Computed values

PBEsol ΔSCF on r2SCAN+rVV10 geometries gives a C atom (bonded to 2 O and C) of intact adsorbed acetic acid on fluorinated anatase TiO2(101), with 5.2 terminal F and 5.2 bridging F per nm² (coverage 0.86 per nm²) (remark: its lab check passed, but had no case like this; less sure, as electrons probably drifted into a level that the hole pulls down) an E_B(C 1s) (adsorbate-free surface E_vac = 0, calibrated to one experimental line) of 295.67 eV. PBEsol on r2SCAN geometries gives a substitutional Be impurity at the Si site in cobalt disilicide (CoSi₂) in Fm-3m (remark: not checked against measurements) a solution energy of Be relative to bulk Be and bulk Si of 1.21 eV. r²SCAN predicts that the F interstitial paired with a substitutional Ti impurity at the Zr site in baddeleyite (zirconium oxide) (in its lowest form at each charge) (remark: not checked against measurements) has a lowest eigenvalue of the elastic dipole tensor in charge state -1, with the Fermi level at the VBM (positive for lattice expansion) of -6.5 eV, an elastic dipole tensor, middle principal component, q = -1, E_F at VBM, positive if the defect expands the lattice of -3.9 eV and a most positive principal value of the elastic dipole tensor for charge state -1, Fermi level pinned at the VBM (positive for an expansive defect) of 0.2 eV. r²SCAN gives manganese segregated at the Ir(111)∥Ti(0001) coincidence interface (one solute atom per 1.02 nm², matched at 16:13 surface cells, rotated by 13.9°, Ti strained by 2.7% and 2.7%) (remark: not checked against measurements; an idealized interface, with no sites tried inside the Ti; the interface's composition is only metastable; a lower structure may exist; the conductor would break within itself first) an E_seg^FS (solute on the Ti fracture surface vs. substitutional in bulk Ir, negative if bound) of 1.40 eV. transition-state theory on RPBE gives a single Mo adatom on two layers of pseudomorphic Mo on Ru(0001) (remark: not checked against measurements; the adatom is partly embedded, or the surface buckles under it; probably depends on the cell's size; the added element's arrangement is assumed; the prefactor is assumed, and may be tenfold off) a single-path hopping rate in the most favourable direction at 25 °C of 8.1e+06 s⁻¹, a single-path hopping rate in the most favourable direction at 100 °C of 1.6e+08 s⁻¹, a single-path hopping rate in the most favourable direction at 250 °C of 4.8e+09 s⁻¹ and a single-path hopping rate in the most favourable direction at 400 °C of 3.5e+10 s⁻¹. r2SCAN + harmonic transition-state theory gives interstitial O (Oᵢ) diffusion in vanadium disilicide (VSi₂) in P6₂22 (in the fastest direction, within the (001) plane, under 1 bar of O2, as if the solution stayed dilute and no compound formed) (remark: not checked against measurements; a lower path may have been missed) a log₁₀ of the permeability Φ (atoms m⁻¹ s⁻¹) at 100 °C of 8.7, a log₁₀ of the permeability Φ (atoms m⁻¹ s⁻¹) at 400 °C of 12.4 and a log₁₀ of the permeability Φ (atoms m⁻¹ s⁻¹) at 800 °C of 14.3. r²SCAN gives a Ga atom (with a share of the trapped electrons; neighbours O at 1.94, 1.96, 2.02 and 2.02 Å; nearest metal Ga at 2.42 Å; 3.49 Å from the defect) at an O vacancy holding one H (charge -1; as H on metal; the missing O was bonded to 3 Ga; nearest metals Ga at 1.9 Å, Ga at 2.0 Å, Ga at 2.2 Å, Ga at 3.0 Å and Ga at 3.2 Å) in Ga₂O₃ in the amorphous state (remark: such values missed their lab check; a learned potential made the glass; metals trap two of the electrons) a ⁷¹Ga C_Q of -15.0 MHz and an asymmetry η_Q of the quadrupole coupling tensor of 0.45. HSE06+D3(BJ) gives an O vacancy near the interface of amorphous HfO₂ on single-layer WSe₂ (2.5 Å into the amorphous HfO2 from interface 1, at a site bonded to 3 Hf) (remark: one site in one model) a total spin moment in charge state +1 of 1 Bohr magnetons, a shortest Hf-Hf distance across the vacancy in charge state +1 of 3.26 Å and a maximum Hirshfeld spin moment on a single atom (Hf), charge state +1 of 0.32 Bohr magnetons.